bare AlAs(110), reaction As(CH3)3(g) → As(CH3)2* + CH3* (dissociative adsorption; As(CH3)2 goes to the As atom and CH3 to the Al atom) at two bonded surface atoms (bare Al and bare As), cell area 1.36 nm²
functional: r2SCAN+rVV10
remark: not checked against measurements
adsorption energy before reaction (negative if bound): -1.38 eV
reaction energy (from the separated reactants to the product): -1.17 eV

amorphous Ta2O5 with 4.7 OH groups per square nanometer, reaction O-Zr(NEtMe)3* + H2O → O-Zr(NEtMe)2(OH)* + HNEtMe (co-reactant's ligand exchange; following O-H* + Zr(NEtMe)4 → O-Zr(NEtMe)3* + HNEtMe; the grafted Zr is bonded to one O and one OH of the surface), 1.27 nm² supercell
functional: rev-vdW-DF2//r2SCAN+rVV10
remark: not checked against measurements; one patch of a glass that a learned potential made
adsorption energy before reaction (negative if bound): -0.80 eV
reaction energy (from the separated reactants to the separated products, at the best site found): -0.61 eV

β-Si3N4(0001) facet functionalized with F at 6.0/nm² and NH at 6.0/nm², ligand transfer F* + In(CH3)3 → CH3* + InF(CH3)2, which hands CH3 to a top Si atom (originally bonded to 3 N and 1 F), 1.50 nm² supercell
functional: rev-vdW-DF2//r2SCAN+rVV10
remark: not checked against measurements
adsorption energy before reaction (negative if bound): -0.46 eV
reaction energy (from the separated reactants to the separated products): 0.30 eV
reaction energy (from the separated reactants to the adsorbed products, before desorption): -0.35 eV
desorption energy of the gaseous product: 0.66 eV

clean GaN (10-10), reaction B(C2H5)3(g) → B(C2H5)2* + C2H5* (dissociative adsorption; B(C2H5)2 goes to the N atom and C2H5 to the Ga atom) at two top atoms that face each other across a trough (bare Ga and bare N), 1.32 nm² supercell
functional: rev-vdW-DF2//r2SCAN+rVV10
remark: not checked against measurements
adsorption energy before reaction (negative if bound): -1.42 eV
reaction energy (from the separated reactants to the product): -1.62 eV

Ge(110)-H surface, reaction Si2H6(g) + H* → Si2H5* + H2(g) (exchange with a surface group; the molecule's Si atom gives one of its own H atoms to the leaving group, and takes the surface's) at a surface Ge atom, 1.36 nm² supercell
functional: rev-vdW-DF2//r2SCAN+rVV10
remark: not checked against measurements
adsorption energy before reaction (negative if bound): -0.23 eV
reaction energy (from the separated reactants to the separated products): -0.41 eV
reaction energy (from the separated reactants to the adsorbed products, before desorption): -0.44 eV
desorption energy of the gaseous product: 0.03 eV

clean GaSb(110), reaction In(CH3)3(g) → In(CH3)2* + CH3* (dissociative adsorption; In(CH3)2 goes to the Sb atom and CH3 to the Ga atom) at two bonded surface atoms (bare Ga and bare Sb), 1.58 nm² cell
functional: ωB97M-V//r2SCAN+rVV10
remark: not checked against measurements
adsorption energy before reaction (negative if bound): -0.79 eV
reaction energy (from the separated reactants to the product): -1.77 eV

low-cristobalite SiO2(101) carrying 4.9 single (Q³) SiOH groups per 100 Å², reaction O-GaMe2* + glycol → O-GaMe(OCH2CH2OH)* + CH4 (co-reactant's ligand exchange; following O-H* + GaMe3 → O-GaMe2* + CH4; the grafted Ga is bonded to one O and one OH of the surface), cell area 1.63 nm²
functional: RPBE//r2SCAN+rVV10
remark: not checked against measurements; includes a rearrangement of the surface
adsorption energy before reaction (negative if bound): -0.59 eV

MgCl2(10-14), ligand transfer Cl* + Hdmae → dmae* + HCl (dmae = 2-dimethylaminoethoxide), which hands dmae to a top Mg atom (originally bonded to 5 Cl), 1.56 nm² cell
functional: HSE06-D3(BJ)//r2SCAN+rVV10
remark: not checked against measurements
adsorption energy before reaction (negative if bound): -1.45 eV
reaction energy (from the separated reactants to the adsorbed products, before desorption): -0.65 eV
reaction energy (from the separated reactants to the separated products, in the surface's lowest form found): -0.61 eV

ZnF2(110) plus one ZnF2 unit, ligand transfer F* + AlCl(CH3)2 → Cl* + AlF(CH3)2, which hands Cl to the added Zn atom (originally bonded to 5 F), 1.65 nm² supercell
functional: HSE06-D3(BJ)//r2SCAN+rVV10
remark: not checked against measurements
adsorption energy before reaction (negative if bound): -2.39 eV
reaction energy (from the separated reactants to the adsorbed products, before desorption): -2.47 eV
reaction energy (from the separated reactants to the separated products, in the surface's lowest form found): -0.67 eV

MoS2 monolayer missing one top S in every 16, etch step COF2(g) → COF (near the surface, with no covalent bond to it) + F (on 3 Mo) (COF2 breaking its C-F bond), cell area 1.40 nm²
functional: RPBE//r2SCAN+rVV10
remark: not checked against measurements
adsorption energy before reaction (negative if bound): 0.13 eV
reaction energy (from the separated reactants to the product): 1.57 eV

AlN(10-10) slab whose top Al atoms each carry one NH2 and whose top N atoms each carry one H, reaction N-AlMeCl* + NH2 → N-AlCl(NH2)* + Me (ligand's substitution by a radical; following N-H* + AlMe2Cl → N-AlMeCl* + CH4; the grafted Al is bonded to one N and one NH2 of the surface), cell area 0.93 nm²
functional: r2SCAN+rVV10
remark: not checked against measurements; no other adsorption site was searched
adsorption energy before reaction (negative if bound): -0.22 eV

fluorinated α-Al2O3(0001), θ(F) = 15.3 nm⁻², ligand transfer F* + BI3 → I* + BFI2, which hands I to a top Al atom (originally bonded to 3 O and 3 F), 1.37 nm² supercell
functional: RPBE//r2SCAN+rVV10
remark: not checked against measurements
adsorption energy before reaction (negative if bound): 0.22 eV
reaction energy (from the separated reactants to the separated products, in the surface's lowest form found): 1.38 eV

clean InAs(110), reaction GeH4(g) → GeH3* + H* (dissociative adsorption; GeH3 goes to the In atom and H to the As atom) at two bonded surface atoms (bare In and bare As), 1.57 nm² cell
functional: ωB97M-V//r2SCAN+rVV10
remark: not checked against measurements
adsorption energy before reaction (negative if bound): -0.37 eV
reaction energy (from the separated reactants to the product): -0.21 eV
reaction energy (from the separated reactants to the product, at the best site found): -0.57 eV

hydroxylated monoclinic HfO2(-111), with 2.3 terminal OH and 2.3 bridging OH per nm², reaction O-H* + NbF5 → O-NbF4* + HF (first ligand exchange), cell area 1.31 nm²
functional: rev-vdW-DF2//r2SCAN+rVV10
remark: not checked against measurements; other bonds change too
adsorption energy before reaction (negative if bound): -2.98 eV

bare anatase TiO2(001), etch step COF2(g) → COF (on 1 O and 1 Ti) + F (on 1 Ti) (COF2 breaking its C-F bond), 1.28 nm² supercell
functional: r2SCAN+rVV10
remark: not checked against measurements; the adsorbed state is a chemically bound adduct; the path starts from an adduct; the surface is metastable, as it has a lower form
adsorption energy before reaction (negative if bound): -2.53 eV

otherwise unpassivated InSb(110) surface, reaction H2(g) + CH3* → H* + CH4(g) (exchange with a surface group; the molecule's H atom bonds to the surface group's C atom, and the rest of the molecule stays on the surface) at a surface In atom, with an H-terminated Sb neighbour, 1.80 nm² supercell
functional: rev-vdW-DF2//r2SCAN+rVV10
remark: not checked against measurements
adsorption energy before reaction (negative if bound): -0.06 eV
reaction energy (from the separated reactants to the separated products): -0.14 eV
reaction energy (from the separated reactants to the adsorbed products, before desorption): -0.30 eV
desorption energy of the gaseous product: 0.16 eV